Crystal & Space group & System & Functional & Result \\
\hline
CN2NbW2 & P3m1, #156 & - & SevenNet-0 (machine-learned potential) & lowest Γ-point phonon frequency excluding acoustic modes (imaginary reported as negative) 54.16 1/cm \\
Co7Ge7PtSi & Cm, #8 & -3% biaxial (010) strain at constant perpendicular cell length & DFT (PBE) & calculated E_gap 0.0 eV \\